DFT results

When ordered K0.5Na0.5MnAs (space group P4/nmm) is calculated with DFT-r2SCAN, the theoretical density is 3.93 g/cm³, the decomposition energy (negative if stable) is 5 meV atom⁻¹ and the E_coh is 3.04 eV per atom.
We ran DFT-r2SCAN on Ni5Be4P (nickel beryllium phosphide) (space group R-3m) and found that its magnetic moment is 0.0 μ_B/atom.
When scheelite-type BaMoO4 is calculated with the RPA on formation and cohesion (on PBEsol's orbitals), the RPA energy of formation ΔE_f is -2.62 eV per atom and the cohesive energy in the random-phase approximation is 5.58 eV per atom. When it is measured, the formation enthalpy is -373.8 kcal/mol (298 K).
When Cs4MoO5 (cesium molybdenum oxide) (space group I-4) is calculated with r2SCAN+rVV10, the atomic volume is 27 Å3/atom.
We ran DFT-r2SCAN on AlCr3S6 (aluminum chromium sulfide) (space group Pna21) and found that its E_f is -1.0 eV per atom.
We ran DFT-r2SCAN on NaGaH8 (sodium gallium hydride) (space group I-4) and found that its E_f is -0.1 eV per atom.
When MoCl3·H2O (space group P-1) is calculated with DFT-PBE, the theoretical density is 2.58 g/cm³, the decomposition energy (negative if stable) is 11 meV atom⁻¹ and the E_coh is 3.60 eV per atom.
We ran r2SCAN+rVV10 on KTlO2 (potassium thallium oxide) (space group R-3m) and found that its atomic volume is 15 Å3/atom.
When NpRu2Zn intermetallic (space group R-3m) is calculated with DFT-PBE, the E_f is 0.0 eV per atom.
When Mn4NBr5 (space group I-4) is calculated with r2SCAN+U+rVV10, the largest local moment is 3.90 Bohr magnetons, the magnetisation μ_0M is 0.00 T and the energy of the lowest non-ferromagnetic order relative to the ferromagnetic state is -85 meV per magnetic atom.
We ran DFT-r2SCAN on BaPbMn2O6 (barium lead manganese oxide) (space group P63mc) and found that its atomic volume is 12 Å3/atom.
We ran DFT-r2SCAN on Na2CdO2 (sodium cadmium oxide) (space group Pna21) and found that its computed band gap is 1.1 eV.